At the rev-vdW-DF2 level, the reaction MoCp(CO)* → Mo(Cp)* + CO* on Mo(110) (remark: this method puts whole depositions too far uphill; close to its periodic image, so may depend on the cell's size) shows a reaction energy with each species adsorbed separately of 0.57 eV.
According to optB88-vdW//r2SCAN+rVV10, the reaction HfI4 → HfI3* + I* at a full inhibitor layer of butanal (bound by butanal → C4H7O* + ½ H2; 3.8 per nm²), less one molecule per cell, on clean Ru(0001) (1.57 nm² periodic slab model) (remark: not checked against measurements; the inhibitors move aside, over an unknown barrier) has a ΔE_r for forming the adsorbed products from the non-interacting reactants of -3.75 eV.